Computed values

At the r2SCAN level, an O atom (bonded to 1 In, 1 Ga and 1 Zn at 1.81 to 2.06 Å) in amorphous InGaZnO4 with a low mass density of 4.75 g cm⁻³ (defect-free, melt-quenched sample 6) (remark: such values missed their lab check; a learned potential made the glass) shows a ¹⁷O NMR quadrupolar coupling parameter C_Q of 6.36 MHz and an EFG asymmetry parameter η of 0.24.